First-principles data

We ran EAM (force field) on CoPt2Al2 (space group Imm2) and found that its shear modulus (Hill average) is 54.86 GPa and its Young's modulus (Hill average) is 148.9 GPa.
When CaCdBiF (space group P4/nmm) is calculated with PET-MAD-S 1.6 (machine-learned potential), the shear modulus (Hill average) is 20.26 GPa, the Young's modulus (Hill average) is 53.14 GPa, the elastic constant C11 is 97.29 GPa, the elastic constant C12 is 23.64 GPa, the elastic constant C13 is 34.10 GPa and the elastic constant C33 is 54.90 GPa.
We ran CHGNet 0.3.0 (machine-learned potential) on tetragonal BaHfO$_2$S (space group P4/mmm) and found that its shear modulus (Hill average) is 46.53 GPa, its Young's modulus (Hill average) is 121.6 GPa, its elastic constant C11 is 225.6 GPa, its elastic constant C12 is 135.9 GPa, its elastic constant C13 is 38.79 GPa and its elastic constant C33 is 136.6 GPa.
When tetragonal ordered Ba$_{0.5}$Ca$_{0.5}$TiO$_3$ (space group P4/mmm) is calculated with GGA-PBEsol, the shear modulus (Hill average) is 102.7 GPa, the Young's modulus (Hill average) is 259.5 GPa, the elastic constant C11 is 327.7 GPa, the elastic constant C12 is 119.1 GPa and the elastic constant C13 is 103.6 GPa.